Simulation summary

Ta2V3Mn in R-3m, No. 166 | r2SCAN+rVV10 | enthalpy of formation: -0.20 eV/atom
Cu3AsSe3S in Cm, No. 8, (0 1 0) face | DFT (r2SCAN) | surface energy γ: 0.31 J m-2
10H-ZnS in P63mc | hybrid DFT (HSE06) | phonon thermal conductivity along a at room temperature from the BTE with HSE06 force constants: 29.93 W/(m K) | lattice contribution to the thermal conductivity along b at room temperature (Boltzmann transport, HSE06 hybrid functional): 29.93 W/(m K) | HSE06 κph(300 K) along the crystallographic c axis from the Peierls–Boltzmann equation: 22.40 W/(m K) | phonon mean free path at 50% cumulative lattice thermal conductivity at room temperature (BTE, HSE06): 329.3 nm | isotopically pure mean κL at room temperature (HSE06, BTE): 29.79 W/(m K) | proportion of heat-carrying phonon scattering due to 4-phonon interactions at room temperature (Peierls-Boltzmann equation, HSE06 hybrid functional): 15.7 %; vs observed: ZnS (cubic, F-43m): thermal conductivity = 0.27 W/(cm K) (300 K); ZnS (wurtzite, P63mc): thermal conductivity = 27 W/(m K) (in the basal plane)
Sc7Ge2Te2 in Imm2, No. 44 | r2SCAN+rVV10 | volumetric mass density: 4.86 g/cm³ | formation energy with respect to competing phases: 41 meV per atom | atomization energy per atom: 4.81 eV/atom | density of states at the Fermi level: 0.57 per eV per atom
Zn3V2O8 in Cmce | r2SCAN's bands fitted to HSE06's (with spin-orbit coupling) | Eg of the adopted band structure in HSE06 with spin-orbit interaction: 4.51 eV
Lu2MnTiO6 in P21/c, No. 14 | r2SCAN+U (remark: without scattering by spins) | r2SCAN+U phonon thermal conductivity in the a direction at room temperature from Boltzmann transport theory: 2.46 W/(m K) | b-axis κL at room temperature from the phonon BTE with r2SCAN+U: 2.28 W/(m K) | lattice thermal conductivity along the c axis at room temperature (BTE, r2SCAN+U): 2.23 W/(m K) | maximum directional κL at room temperature from the r2SCAN+U phonon Boltzmann transport equation: 2.46 W/(m K) | r2SCAN+U BTE mean phonon thermal conductivity at room temperature neglecting phonon-isotope scattering: 2.27 W/(m K)
Cu2ZnSnTe3Se in Cm | r2SCAN+rVV10 (remark: without scattering by electrons) | lattice thermal conductivity along the a axis at room temperature from the Boltzmann transport equation with r2SCAN: 8.35 W/(m K) | component of the lattice thermal conductivity tensor along b at room temperature (DFT-r2SCAN, BTE): 8.12 W/(m K) | lattice thermal conductivity along the c axis at room temperature (BTE, r2SCAN): 7.74 W/(m K) | mean κ_lat at room temperature with no phonon–isotope scattering (r2SCAN phonon BTE): 8.06 W/(m K) | LTC in the direction of easiest heat flow at room temperature from the phonon Boltzmann equation at the r2SCAN level: 8.37 W/(m K)
scheelite-type AgReO4 | DFT (r2SCAN) | optical permittivity ε_opt: 4.28 | frequency of the lowest Γ-point optical mode: 65 cm^-1 | highest zone-centre phonon wavenumber with the longitudinal-optical (LO) correction: 958 cm^-1 | frequency of the softest polar mode: 80 cm^-1 | Δn(0): 0.2
RbSn in I41/acd | DFT (r2SCAN) | shear modulus of elasticity: 8 GPa | tensile modulus: 20 GPa
Ce3BiTe2 in P-3m1, No. 164 | r2SCAN+rVV10 | enthalpy of formation: -1.51 eV/atom
K2BaSnTe4 in I-42m, No. 121 | DFT (r2SCAN) | average volume per atom: 38.2 A^3/atom
Li2Ti3NbN6 in C2/m, No. 12 | Meep, on r2SCAN | dense L/S contrast of the mask: 97.2 % | mask's best-focus shift between two pitches: 5.2 nm
TiSb2 in I4/mcm, No. 140, (2 1 1) face | DFT (r2SCAN) | surface energy γ: 0.95 J m-2
Ta2Sb4O11 in P-1, No. 2 | Meep, on r2SCAN with the gap of HSE06 | flat-lens zone efficiency at λ = 532 nm: 46.6 %
Mg2ZnO3 in P-3m1 | a thermal average over PBEsol's bands (fitted to HSE06's) | HSE06 conductivity effective mass of electrons: 0.344 mₑ
Bi3InS6 in R3m, No. 160 | r2SCAN+rVV10 | average volume per atom: 25.2 A^3/atom
AgMgGaSe3 in Cm, No. 8, vacancy on the Se sublattice (V_Se) | r2SCAN, against HSE06's band edges | donor ionization energy: 1.19 eV | depth of the deepest CTL from the closest band edge: 0.08 eV
Zr4GeTe5 in R-3m | r2SCAN+rVV10 | volumetric mass density: 6.56 g/cm³ | formation energy with respect to competing phases: 100 meV per atom | atomization energy per atom: 5.00 eV/atom | density of states at the Fermi level: 0.50 per eV per atom
La2C in P4/mmm, No. 123, without spin polarization | rev-vdW-DF2 | average volume per atom: 25.7 A^3/atom
Sc6FeSb2 in P-62m, No. 189 | Meep, on r2SCAN | WGP ER (λ = 248 nm): 27.3 dB | transmittance of the wire-grid polariser at a wavelength of 248 nm: 45 %
LaMnSbO6 in P312, No. 149 | hybrid DFT (HSE06) | calculated lowest direct bandgap: 4.05 eV
La3Si6N11 in P4bm | hybrid DFT (HSE06) | total magnetic moment per atom: 0.00 μB/atom
CaRu2SiC in Cmcm | linear response in r2SCAN | EPC constant λ: 0.83
CaLaCrVO6 in Pc | r2SCAN+U | total magnetic moment per atom: 0.00 μB/atom
Fe3Co4Si in I4/mmm, No. 139 | DFT (r2SCAN) | plasma frequency anisotropy ωp,mid/ωp,max along the principal axes: 1 | flat-surface absorptance averaged over the solar spectrum: 41 % | light transmittance τv of a layer of thickness 10 nm under daylight illumination: 21 % | localized surface plasmon resonance quality factor −ε1/ε2 at 633 nm: 0.10 | reflectance at 633 nm: 58 % | 633 nm reflectivity contrast between light polarizations: 1 points
ZnGaAlTe4 in I-4, (100) surface | DFT (r2SCAN) | surface energy γ: 0.39 J m-2
A15 V3Pt in Pm-3n | DFT (r2SCAN) | maximum local moment m_max: 0.91 μ_B | magnetisation μ0M: 0.00 T | abs(P(EF)): 0.00 % | min(E_non-FM) − EFM: -36 meV per magnetic atom
CoBe in Pm-3m, No. 221, (2 1 0) face | DFT (r2SCAN) | work function φ: 4.45 eV
cubic Rb3Bi, (1 1 1) face | r2SCAN+rVV10 | surface energy γ: 0.24 J m-2
CdZnTeS in R3m, No. 160, (01-18) face | r2SCAN+rVV10 | surface energy γ: 0.50 J m-2
Li3AuS2 in Ibam, No. 72 | hybrid DFT (HSE06) | enthalpy of formation: -1.14 eV/atom
BiAlTeO6 in P312, No. 149 | hybrid DFT (HSE06) | total magnetic moment per atom: 0.00 μB/atom